PET-OMat-S (machine-learned potential) gives Co2 Mn3 Ni4 Pt3 [P4mm] a ΔHf of -0.14 eV/atom.

PBEsol gives Sn5Ge2Si5 [Pm] a ΔHf of 0.15 eV/atom.

PBEsol predicts that Cs2TcBr6 [Fm-3m] has a ΔHf of -1.17 eV/atom.

PET-OMAD-S (machine-learned potential) predicts that S3 Sn2 Ta1 Te3 [Cm] (remark: doubtful: it includes the strain energy of another functional's geometry) has a ΔHf of -0.37 eV/atom.

r²SCAN gives Ba6GaBi2 [P-62m] a ΔHf of -0.76 eV/atom.

r²SCAN predicts that Ba2 Zn1 [I4/mmm] has a ΔHf of -0.15 eV/atom.

r²SCAN gives InGaAl4Se6 [Cm] (remark: doubtful: it includes the strain energy of another functional's geometry) a ΔHf of -0.77 eV/atom.

PET-OMAD-S (machine-learned potential) gives Au5Cu2 [C2/c] a ΔHf of -0.01 eV/atom.